DFT results

Formula & Symmetry & Method & Result \\
\hline
MgFe2I8 & C2/m & r²SCAN+U+rVV10 & first-neighbor distance r(Fe–I) 2.50 angstrom; first-neighbor distance r(Mg–I) 2.91 angstrom \\
Sr2Sc2Bi2S & I4/mmm & r²SCAN+rVV10 & first-neighbor distance r(Sc–S) 2.45 angstrom; first-neighbor distance r(Sr–S) 2.93 angstrom; first-neighbor distance r(Sc–Bi) 3.25 angstrom \\